Q: What does r2SCAN give for ZrHf₅N₆ in #12?
A: The average volume per atom is 11.7 Å3/atom.

Q: What does r2SCAN give for Heusler GaMnCo₂ in #225?
A: The average volume per atom is 11.4 Å3/atom.

Q: What does r2SCAN give for AlGaDy in #187?
A: The average volume per atom is 20.3 Å3/atom.

Task: estimate the r2SCANh result for Zn₈InO₁₄B₂H₃ in #5.
Answer: average volume per atom 12.6 Å3/atom

Task: estimate the r2SCAN result for indium antimonate in #14 (treated as non-magnetic).
Answer: average volume per atom 12.2 Å3/atom

Task: estimate the r2SCAN result for NaSbTe₂ in #166.
Answer: average volume per atom 31.7 Å3/atom

Q: What does r2SCAN+rVV10 give for Ta₇S₁₂ in #162?
A: The average volume per atom is 18.4 Å3/atom.

Task: estimate the r2SCANh result for AlTe8Se7O32 in P1.
Answer: average volume per atom 15.8 Å3/atom